First-principles data

Formula, Space group, Functional, VB1–VB2 splitting in the spin channel of the VBM [eV]
Sr4CrMoO8, C2/m, r2SCAN+U, 0.43